First-principles data

PbTiO3 (P2_1/m, monoclinic); r2SCAN; gap slope with pressure: -51.2 meV/GPa; computed gap slope with log volume: 2.25 eV; computed least direct gap slope with log volume: 2.25 eV; hydrostatic bulk modulus: 43.9 GPa [measured: PbTiO3 (tetragonal perovskite, P4mm): bulk modulus = 88 GPa (single crystal, Brillouin light scattering)]
Li3AlMo2O6(AsO4)2 (P-1, triclinic); r2SCAN; gap slope with pressure: 11.7 meV/GPa; computed gap slope with log volume: -0.93 eV; computed least direct gap slope with log volume: -0.93 eV; hydrostatic bulk modulus: 79.7 GPa
Ba2InNbO6 (Fm-3m); r2SCAN; gap slope with pressure: 22.5 meV/GPa; computed gap slope with log volume: -3.52 eV; computed least direct gap slope with log volume: -3.57 eV; hydrostatic bulk modulus: 157 GPa
NaFeP2O7-II; r²SCAN+U; gap slope with pressure: 37.0 meV/GPa; computed gap slope with log volume: -2.89 eV; computed least direct gap slope with log volume: -2.81 eV; log moment slope with log volume: 0.00; hydrostatic bulk modulus: 78.1 GPa
C11H8CdClN3S (P-1, triclinic); r²SCAN+rVV10; gap slope with pressure: 16.4 meV/GPa; computed gap slope with log volume: -0.24 eV; computed least direct gap slope with log volume: 0.31 eV; hydrostatic bulk modulus: 14.3 GPa
P3Te2O12 (R-3, rhombohedral); r2SCAN; gap slope with pressure: 41.3 meV/GPa; computed gap slope with log volume: -1.51 eV; log moment slope with log volume: -0.01; hydrostatic bulk modulus: 36.6 GPa
CuMg14CoO16 (Pmmm); r²SCAN+U; gap slope with pressure: -6.7 meV/GPa; computed gap slope with log volume: 1.13 eV; log moment slope with log volume: 0.06; hydrostatic bulk modulus: 169 GPa
Sr2Ca(BO3)2 (R-3m, rhombohedral); r2SCAN; gap slope with pressure: 56.5 meV/GPa; computed gap slope with log volume: -5.13 eV; computed least direct gap slope with log volume: -5.13 eV; hydrostatic bulk modulus: 90.9 GPa